First-principles data

compound & symmetry & theory & result \\
\hline
Au6MnHf & #12 & r²SCAN & number of electrons in occupied 5d states per Hf atom 3.1; occupied Hf 5d band center relative to the Fermi level -3.41 eV; number of electrons in occupied 3d states per Mn atom 5.4; occupied Mn 3d band center relative to the Fermi level -3.65 eV; number of electrons in occupied 5d states per Au atom 9.7; occupied Au 5d band center relative to the Fermi level -4.97 eV \\
C22H24La2O16 & #2 & r²SCAN+rVV10 & number of electrons in occupied 5d states per La atom 1.1; lanthanum 5d band centre (filled states only, valence band top at zero) -3.68 eV; number of electrons in occupied 4f states per La atom 0.2; lanthanum 4f band centre (filled states only, valence band top at zero) -2.48 eV; number of electrons in occupied 1s states per H atom 0.6; hydrogen 1s band centre (filled states only, valence band top at zero) -5.26 eV \\
FeLiGe2O6 & #15 & r²SCAN+U & number of electrons in occupied 3d states per Fe atom 5.6; iron 3d band centre (filled states only, valence band top at zero) -5.39 eV; number of electrons in occupied 4s states per Ge atom 0.5; germanium 4s band centre (filled states only, valence band top at zero) -7.52 eV; number of electrons in occupied 4p states per Ge atom 1.0; germanium 4p band centre (filled states only, valence band top at zero) -4.36 eV \\
AuPt3Ba8 & #166 & r²SCAN+rVV10 & number of electrons in occupied 5p states per Ba atom 6.0; occupied Ba 5p band center relative to the Fermi level -14.27 eV; number of electrons in occupied 5d states per Pt atom 9.5; occupied Pt 5d band center relative to the Fermi level -3.06 eV; number of electrons in occupied 5d states per Au atom 9.8; occupied Au 5d band center relative to the Fermi level -4.98 eV \\
ScTlPo2 & R-3m & r²SCAN+rVV10 & number of electrons in occupied 6p states per Po atom 4.5; occupied Po 6p band center relative to the Fermi level -3.09 eV \\
AlAgSbS4 & #74 & r²SCAN & number of electrons in occupied 3p states per S atom 4.7; occupied S 3p band center relative to the Fermi level -3.50 eV \\
Zr2HfAs3 & #71 & r²SCAN & number of electrons in occupied 5d states per Hf atom 3.0; number of electrons in occupied 4d states per Zr atom 3.1; occupied Zr 4d band center relative to the Fermi level -3.34 eV; number of electrons in occupied 4s states per As atom 1.5; occupied As 4s band center relative to the Fermi level -12.15 eV; number of electrons in occupied 4p states per As atom 3.8 \\
Mn5CrP6O24 & #1 & r²SCAN+U & number of electrons in occupied 2p states per O atom 5.1; oxygen 2p band centre (filled states only, valence band top at zero) -3.87 eV \\
BiLa4SeS2 & #10 & r²SCAN+rVV10 & number of electrons in occupied 5d states per La atom 2.1; number of electrons in occupied 4f states per La atom 0.2; occupied La 4f band center relative to the Fermi level -2.16 eV; number of electrons in occupied 6s states per Bi atom 1.5; occupied Bi 6s band center relative to the Fermi level -10.80 eV; number of electrons in occupied 6p states per Bi atom 3.6 \\
In2RhZr & #63 & r²SCAN & number of electrons in occupied 4d states per Zr atom 2.9; occupied Zr 4d band center relative to the Fermi level -2.26 eV; number of electrons in occupied 4d states per Rh atom 8.4; occupied Rh 4d band center relative to the Fermi level -2.80 eV; number of electrons in occupied 5s states per In atom 1.1; occupied In 5s band center relative to the Fermi level -6.21 eV \\
SnGa10Ag2 & #69 & r²SCAN & number of electrons in occupied 5s states per Sn atom 1.7; occupied Sn 5s band center relative to the Fermi level -6.24 eV; number of electrons in occupied 5p states per Sn atom 2.2; occupied Sn 5p band center relative to the Fermi level -2.64 eV \\
Al9Ni4Y11 & #65 & r²SCAN & number of electrons in occupied 4d states per Y atom 2.2; occupied Y 4d band center relative to the Fermi level -2.03 eV; number of electrons in occupied 3d states per Ni atom 8.9; occupied Ni 3d band center relative to the Fermi level -2.02 eV; number of electrons in occupied 3p states per Al atom 2.3; occupied Al 3p band center relative to the Fermi level -2.11 eV \\
Li3N-type trisodium nitride & - & r²SCAN & number of electrons in occupied 2p states per N atom 4.6; occupied N 2p band center relative to the Fermi level -0.55 eV \\
InPd7Si2 & #139 & r²SCAN & number of electrons in occupied 4d states per Pd atom 9.3; occupied Pd 4d band center relative to the Fermi level -3.43 eV; number of electrons in occupied 5s states per In atom 1.2; occupied In 5s band center relative to the Fermi level -6.12 eV; number of electrons in occupied 5p states per In atom 2.0; occupied In 5p band center relative to the Fermi level -3.68 eV \\
CaBePu2N4 & Cmcm & r²SCAN & number of electrons in occupied 6d states per Pu atom 1.7; occupied Pu 6d band center relative to the Fermi level -3.74 eV; number of electrons in occupied 5f states per Pu atom 5.0; occupied Pu 5f band center relative to the Fermi level -1.53 eV; number of electrons in occupied 2p states per N atom 4.0; occupied N 2p band center relative to the Fermi level -3.28 eV \\
Pd4NaAs3 & #44 & r²SCAN & number of electrons in occupied 4d states per Pd atom 9.2; occupied Pd 4d band center relative to the Fermi level -3.44 eV; number of electrons in occupied 4s states per As atom 1.7; occupied As 4s band center relative to the Fermi level -11.50 eV; number of electrons in occupied 4p states per As atom 3.5; occupied As 4p band center relative to the Fermi level -3.89 eV \\